With DFT (r2SCAN), we obtain for Cl substituting for Co at the Σ5 (310)[001] symmetric tilt grain boundary in fluorite CoSi2 (solute swapped for a Co atom 2.0 Å from the plane of the boundary, one per 0.89 nm² of boundary area) (remark: not checked against measurements) a segregation energy from a substitutional site in bulk CoSi2 (negative if bound) of -0.44 eV.